{"formula": "monoclinic zirconium oxide", "sg": "No. 14", "case": "Ti-N pair (Ti_Zr–N_O), charge 0, spin 1/2, on the O site with 3 Zr at a mean 2.09 Å, about C1 symmetry, nucleus: O with 3 Zr at 2.14 to 2.23 Å and 1 Ti at 2.35 Å, 2.91 Å from the atom with the most spin", "xc": "r2SCAN on HSE06 geometries", "remark": "this charge is never the stable one", "nuclear quadrupole coupling constant of ¹⁷O [MHz]": -1.34, "net spin within the atom's Voronoi cell [electrons]": 0.020}
{"formula": "β-Ga2O3", "sg": "C2/m", "case": "Re on Ga's site, charge +3, spin 1/2, on the Ga site with 6 O at a mean 2.00 Å, about Cs symmetry, nucleus: O with 3 Ga at 1.94 to 2.15 Å and 1 Re at 2.02 Å, 2.02 Å from the atom with the most spin, mean of 2 alike", "xc": "r2SCAN on HSE06 geometries", "nuclear quadrupole coupling constant of ¹⁷O [MHz]": -2.41, "net spin within the atom's Voronoi cell [electrons]": 0.043}
{"formula": "hexagonal lanthanum(III) oxide", "case": "Si-F pair (Si_La–F_O), charge +1, spin 1/2, on the O site with 6 La at a mean 2.73 Å, about C1 symmetry, nucleus: O with 4 La at 2.32 to 2.43 Å, 4.57 Å from the atom with the most spin", "xc": "r2SCAN on HSE06 geometries", "remark": "this charge is never the stable one; the cell is far too small for this state", "nuclear quadrupole coupling constant of ¹⁷O [MHz]": 0.91, "net spin within the atom's Voronoi cell [electrons]": 0.075}
{"formula": "monoclinic hafnium dioxide", "sg": "No. 14", "case": "Sn-Lu pair (Sn_Hf–Lu_Hf), charge 0, spin 1/2, about C1 symmetry, nucleus: O with 3 Hf at 2.15 to 2.21 Å and 1 O at 2.24 Å, with the most spin", "xc": "r2SCAN on HSE06 geometries", "nuclear quadrupole coupling constant of ¹⁷O [MHz]": -8.26, "net spin within the atom's Voronoi cell [electrons]": 0.519}
{"formula": "alpha-quartz silicon dioxide", "sg": "No. 154", "case": "Hf-Hf pair (Hf_Si–Hf_Si), charge -1, spin 1/2, about C1 symmetry, nucleus: O with 1 Si at 1.58 Å and 1 Hf at 1.95 Å, 3.7 Å from the atom with the most spin", "xc": "r2SCAN on HSE06 geometries", "nuclear quadrupole coupling constant of ¹⁷O [MHz]": -2.77, "net spin within the atom's Voronoi cell [electrons]": 0.068}
{"formula": "ordered Hf0.5Zr0.5O2", "sg": "No. 7", "case": "La-C pair (La_Zr–C_O), polar orthorhombic phase, Hf and Zr in alternate (001) planes, charge 0, spin 1/2, on the O site with 1 Hf and 2 Zr at a mean 2.11 Å, about C1 symmetry, nucleus: O with 2 Hf at 2.05 to 2.15 Å and 1 Zr at 2.14 Å, 2.86 Å from the atom with the most spin", "xc": "r2SCAN on HSE06 geometries", "nuclear quadrupole coupling constant of ¹⁷O [MHz]": 2.00, "net spin within the atom's Voronoi cell [electrons]": 0.022}
{"formula": "anatase TiO2", "sg": "I41/amd", "case": "Al on Ti's site next to F on O's site, charge +1, spin 1/2, about C1 symmetry, nucleus: O with 3 Ti at 1.91 to 2.00 Å, 2.71 Å from the atom with the most spin", "xc": "r2SCAN on HSE06 geometries", "remark": "a lower, rearranged state exists", "nuclear quadrupole coupling constant of ¹⁷O [MHz]": -1.03, "net spin within the atom's Voronoi cell [electrons]": 0.052}
{"formula": "alpha-Al2O3", "sg": "R-3c", "case": "C on Al's site next to La on Al's site, charge -2, spin 1/2, about C1 symmetry, nucleus: O with 1 C at 1.43 Å and 3 Al at 1.89 to 2.07 Å, 1.43 Å from the atom with the most spin", "xc": "r2SCAN on HSE06 geometries", "nuclear quadrupole coupling constant of ¹⁷O [MHz]": -6.28, "net spin within the atom's Voronoi cell [electrons]": 0.056}
{"formula": "zircon (ZrSiO4)", "case": "N-La pair (N_O–La_Zr), charge 0, spin 1, about Cs symmetry, nucleus: O with 1 Si at 1.60 Å and 2 Zr at 2.14 to 2.27 Å, 2.69 Å from the atom with the most spin, mean of 2 alike", "xc": "r2SCAN on HSE06 geometries", "remark": "the ground state is unsure; the sign means little, as η is near 1", "nuclear quadrupole coupling constant of ¹⁷O [MHz]": 2.13}
{"formula": "magnesia", "case": "Na-Li pair (Na_Mg–Li_Mg), charge 0, spin 1, about C2v symmetry, nucleus: O with 6 Mg at 2.10 to 2.17 Å, 2.73 Å from the atom with the most spin, mean of 2 alike", "xc": "r2SCAN on HSE06 geometries", "remark": "HSE06, which gave the structure, may spread the hole too far", "nuclear quadrupole coupling constant of ¹⁷O [MHz]": -2.28, "net spin within the atom's Voronoi cell [electrons]": 0.126}
{"formula": "rutile GeO2", "sg": "P42/mnm", "case": "Al on Ge's site next to Ga on Ge's site, charge 0, spin 1, about Cs symmetry, nucleus: O with 3 Ge at 1.89 to 1.90 Å, 4.91 Å from the atom with the most spin, mean of 2 alike", "xc": "r2SCAN on HSE06 geometries", "nuclear quadrupole coupling constant of ¹⁷O [MHz]": 7.12, "net spin within the atom's Voronoi cell [electrons]": 0.041}
{"formula": "cubic yttrium(III) oxide", "case": "Ge-Al pair (Ge_Y–Al_Y), charge 0, spin 1/2, on the Y site with 6 O at a mean 2.28 Å and the Y site with 6 O at a mean 2.28 Å, about C1 symmetry, nucleus: O with 1 Ge at 1.82 Å and 2 Y at 2.25 to 2.32 Å, 1.82 Å from the atom with the most spin", "xc": "r2SCAN on HSE06 geometries", "remark": "this charge is never the stable one", "nuclear quadrupole coupling constant of ¹⁷O [MHz]": -5.28, "net spin within the atom's Voronoi cell [electrons]": 0.088}
{"formula": "wurtzite ZnO", "sg": "P63mc", "case": "Ag on Zn's site next to a vacancy of O, charge 0, spin 1/2, about Cs symmetry, nucleus: O with 4 Zn at 1.94 to 2.01 Å, 4.06 Å from the atom with the most spin, mean of 2 alike", "xc": "r2SCAN on HSE06 geometries", "remark": "this charge is never the stable one", "nuclear quadrupole coupling constant of ¹⁷O [MHz]": -0.76, "net spin within the atom's Voronoi cell [electrons]": 0.027}
{"formula": "bixbyite indium sesquioxide", "case": "H-C pair (H_i–C_O), charge 0, spin 1/2, about C1 symmetry, nucleus: O with 4 In at 2.18 to 2.25 Å and 1 H at 2.19 Å, 2.83 Å from the atom with the most spin", "xc": "r2SCAN on HSE06 geometries", "remark": "this charge is never the stable one", "nuclear quadrupole coupling constant of ¹⁷O [MHz]": 1.32, "net spin within the atom's Voronoi cell [electrons]": 0.039}